## hexagonal Hf4Ta2ReC3N2 in P63/mmc
DFT-r2SCAN results
E_f: -1.13 eV per atom

## rhombohedral HfTaC2 in R-3m
DFT-r2SCAN results
atomic volume: 11.7 A^3/atom

## rhombohedral Ag2BiIO6 in R3
r²SCAN+rVV10 results
magnetic moment: 0.00 μB/atom

## orthorhombic LaCoHf2N4 in Pmma
DFT-r2SCAN results
remark: the magnetic order is undecided
site magnetic moment (max.): 0.39 μ_B
saturation magnetisation μ_0M_s: 0.04 T
magnitude of the spin polarization at the Fermi level: 60 %
energy of the lowest non-ferromagnetic order relative to the ferromagnetic state: 0.0 meV per magnetic atom

## tetragonal CrGe4 in I4/mmm
DFT-r2SCAN results
remark: the magnetic order is undecided
site magnetic moment (max.): 2.66 μ_B
saturation magnetisation μ_0M_s: 0.35 T
magnitude of the spin polarization at the Fermi level: 16 %
energy of the lowest non-ferromagnetic order relative to the ferromagnetic state: 2 meV per magnetic atom

## B2 VMn, treated as non-magnetic
DFT-r2SCAN results
ρ: 7.57 g/cc
energy of cohesion: 4.10 eV per atom
total DOS at the Fermi energy: 0.24 per eV per atom

## YCuNiS4 in P2/m
r²SCAN+rVV10 results
ρ: 4.32 g/cc
formation energy ΔE_cp relative to the most competing phases: 65 meV atom⁻¹
energy of cohesion: 4.74 eV per atom
total DOS at the Fermi energy: 0.08 per eV per atom

## monoclinic PO2F in P21
diffusion Monte Carlo on cohesion (with LDA's fixed nodes) results
DMC cohesive energy: 4.84 eV per atom